| compound | space group | case | measured | theory | result |
|---|---|---|---|---|---|
| La7Lu | P-6m2 | - | - | r²SCAN+rVV10 | density 6.70 g/cm³; energy of cohesion 4.27 eV atom⁻¹; DOS at E_F 1.09 per eV per atom |
| Na₂PtH₆ | Fm3̄m | - | - | DFT (r2SCAN) | density 4.28 g/cm³; energy relative to competing phases -87 meV per atom; energy of cohesion 2.86 eV atom⁻¹ |
| Nb₇Bi | Pm3̄ | - | - | DFT (r2SCAN) | density 9.46 g/cm³; energy relative to competing phases -3 meV per atom; energy of cohesion 5.94 eV atom⁻¹; DOS at E_F 0.50 per eV per atom |
| RuCuBe2 | P4/mmm | - | - | DFT (PBEsol) | density 7.49 g/cm³; DOS at E_F 0.44 per eV per atom |
| PbTiO3 | Amm2 | - | PbTiO3 (P4mm): density = 7.78 g/cm³ (ceramic) | r²SCAN+rVV10 | density 8.12 g/cm³; energy relative to competing phases -36 meV per atom; energy of cohesion 5.91 eV atom⁻¹ |
| SrZn₂N₂ | P3̄m1 | - | - | r²SCAN+rVV10 | density 6.17 g/cm³; energy relative to competing phases -20 meV per atom; energy of cohesion 3.47 eV atom⁻¹ |
| BiTi₂NCl₂ | P2/m | - | - | optB86b-vdW | density 5.38 g/cm³; DOS at E_F 0.372 per eV per atom |
| potassium metagallate (KGaO₂) | Ima2 | - | KGaO2 (Pbca): density = 3.78 g/cm³ | DFT (r2SCAN) | density 3.80 g/cm³; energy relative to competing phases 27 meV per atom; energy of cohesion 4.36 eV atom⁻¹ |
| Mg₆RhAl₂ | P6̄2m | - | - | DFT (r2SCAN) | density 2.92 g/cm³; energy relative to competing phases 134 meV per atom; energy of cohesion 2.70 eV atom⁻¹; DOS at E_F 0.30 per eV per atom |
| Os₄AlSi₃ | Im3̄m | - | - | DFT (r2SCAN) | density 14.19 g/cm³; energy relative to competing phases 17 meV per atom; energy of cohesion 6.66 eV atom⁻¹; DOS at E_F 0.29 per eV per atom |
| K2TiWO6 | R3m | - | - | DFT (r2SCAN) | density 5.51 g/cm³; energy relative to competing phases 23 meV per atom; energy of cohesion 5.78 eV atom⁻¹ |
| K3YF6 | Fm-3m | - | - | DFT (r2SCAN) | density 2.67 g/cm³; energy relative to competing phases 103 meV per atom; energy of cohesion 4.69 eV atom⁻¹ |
| CdGeS₃ | I4̄2d | - | - | DFT (r2SCAN) | density 3.78 g/cm³; energy relative to competing phases 19 meV per atom; energy of cohesion 3.31 eV atom⁻¹ |
| K₂ThI₆ | P3̄1m | - | - | r²SCAN+rVV10 | density 4.13 g/cm³; energy relative to competing phases 38 meV per atom; energy of cohesion 3.40 eV atom⁻¹ |
| AuAlO₂ | I4̄m2 | - | - | vdW-DF-cx | density 7.74 g/cm³; energy relative to competing phases 207 meV per atom |
| YAl₂B₂ | I4/mmm | - | - | DFT (r2SCAN) | density 4.15 g/cm³; energy of cohesion 5.04 eV atom⁻¹; DOS at E_F 0.317 per eV per atom |
| LiSc₂AuSn₂ | P4̄m2 | - | - | r²SCAN+rVV10 | density 6.80 g/cm³; energy of cohesion 4.08 eV atom⁻¹; DOS at E_F 0.143 per eV per atom |
| Sm₃Ta₂N₆ | I4/mmm | - | - | DFT (r2SCAN) | density 9.48 g/cm³; energy relative to competing phases -4 meV per atom; DOS at E_F 0.12 per eV per atom |
| La9Pt7 | R-3 | - | - | DFT (r2SCAN) | density 9.96 g/cm³; energy relative to competing phases 30 meV per atom; energy of cohesion 5.81 eV atom⁻¹; DOS at E_F 0.81 per eV per atom |
| Li9Cu5Si5 | I-4 | - | - | DFT (r2SCAN) | density 3.62 g/cm³; energy relative to competing phases 27 meV per atom; energy of cohesion 3.25 eV atom⁻¹; DOS at E_F 0.28 per eV per atom |
| RhPb₂ | I4/mmm | - | - | r²SCAN+rVV10 | density 12.29 g/cm³; energy relative to competing phases 86 meV per atom; energy of cohesion 4.01 eV atom⁻¹; DOS at E_F 0.53 per eV per atom |
| TiSb₂O₅ | C2/c | - | - | DFT (r2SCAN) | density 5.19 g/cm³; energy of cohesion 5.06 eV atom⁻¹ |
| MgAl2 | I4/mmm | - | - | DFT (PBEsol) | density 2.40 g/cm³; DOS at E_F 0.42 per eV per atom |
| cadmium tin phosphide (CdSnP₂) | Pmc2₁ | - | CdSnP2 (chalcopyrite, I-42d): density = 4.853 g/cm³ (X-ray) | DFT (LDA) | density 5.00 g/cm³ |
| Rb₂CdIn₄As | P4mm | - | - | DFT (PBEsol) | density 5.63 g/cm³; DOS at E_F 0.27 per eV per atom |
| anti-CdI2-type dititanium oxide | - | - | density = 5 g/cm³ (hexagonal, X-ray density) | DFT (r2SCAN) | density 5.11 g/cm³; energy relative to competing phases 6 meV per atom; energy of cohesion 6.05 eV atom⁻¹; DOS at E_F 0.31 per eV per atom |
| Dy₄MgO₄Cl₆ | R3̄m | - | - | r²SCAN+rVV10 | density 5.32 g/cm³; energy relative to competing phases 13 meV per atom |
| LiSn2 | Cmce | no spin | - | DFT (r2SCAN) | density 5.95 g/cm³; energy of cohesion 2.81 eV atom⁻¹; DOS at E_F 0.354 per eV per atom |
| delafossite YCuO₂ | R3̄m | - | - | DFT (r2SCAN) | density 5.00 g/cm³; energy relative to competing phases 18 meV per atom; energy of cohesion 6.02 eV atom⁻¹ |
| Sr₂ScAsS₂ | I4/mmm | - | - | DFT (r2SCAN) | density 3.97 g/cm³; energy relative to competing phases 152 meV per atom |
| ThZn2Al2 | I4/mmm | - | - | DFT (r2SCAN) | density 7.30 g/cm³; energy relative to competing phases -63 meV per atom; energy of cohesion 3.65 eV atom⁻¹; DOS at E_F 0.30 per eV per atom |
| rock-salt silver chloride | - | - | density = 5.56 g/cm³ (single crystal, 293 K), cohesive energy = 545 kJ/mol, or 2.82 eV per atom (heats of formation) | DFT (r2SCAN) | density 5.58 g/cm³; energy relative to competing phases -65 meV per atom; energy of cohesion 2.73 eV atom⁻¹ |